First-principles data

According to r2SCAN ΔSCF on r2SCAN+rVV10 geometries, a surface Hf atom (bonded to 4 F and 4 O; 2.2 Å below the adsorbate-free surface's top heavy atom; one of 2 alike) beside intact adsorbed pyridine on fluorinated (-111) surface of monoclinic HfO2 with 18.3 F atoms per nm² (0.76 nm⁻² coverage) (remark: its lab check passed, but had no case like this; the surface is metastable, as it has a lower form; a bond of the surface opens; less sure for a transition metal in a compound) has a binding energy offset of the hafnium 4f7/2 photoemission peak from the substrate's own peak of 0.92 eV, a Hf 4f7/2 core-level shift excluding final-state screening, relative to the same line of the substrate of 0.59 eV and a final-state contribution to the Hf 4f7/2 core-level shift relative to the substrate peak of 0.33 eV.